Relaxed structures from a DFT study of a free-standing 0.74 nm diameter [100] nanowire of TaN (Fm-3m); 18 atoms per repeat

They can include metastable forms, forms that only their symmetry keeps from distorting, and reference structures, such as a clean host or a free molecule. Many lattices were held, and may come from another functional.

A wire (9 N and 9 Ta atoms), relaxed in PBEsol:
18
Lattice="4.3996 0 0 0 17.2 0 0 -8.6 14.8956" pbc="T F F"
N 2.187 4.305 4.364
Ta 0.003 4.419 4.668
N 4.397 6.235 5.548
N 0.043 2.556 5.718
Ta 2.253 2.847 5.912
Ta 2.22 5.755 6.045
N 2.196 1.175 7.438
Ta 0.015 1.432 7.439
N 1.995 4.142 7.445
Ta 4.308 4.066 7.444
Ta 4.397 7.045 7.459
N 2.188 7.371 7.458
Ta 2.222 5.746 8.861
Ta 2.253 2.841 8.973
N 0.043 2.549 9.164
N 4.398 6.227 9.366
Ta 0.004 4.403 10.228
N 2.187 4.286 10.533

A wire (9 N and 9 Ta atoms), relaxed in r2SCAN:
18
Lattice="4.3996 0 0 0 17.2 0 0 -8.6 14.8956" pbc="T F F"
N 2.071 4.3 4.116
Ta 4.372 4.301 4.469
N 4.321 2.553 5.492
N 4.321 6.054 5.484
Ta 2.11 2.986 5.86
Ta 2.109 5.622 5.852
N 2.207 1.391 7.418
Ta 0.019 1.629 7.36
Ta 0.018 6.97 7.355
N 2.206 7.211 7.415
N 2.408 4.296 7.713
Ta 0.11 4.298 7.807
Ta 2.195 2.715 9.048
Ta 2.194 5.881 9.039
N 0.006 2.397 9.361
N 0.006 6.199 9.355
Ta 0.06 4.3 10.35
N 2.264 4.3 10.566
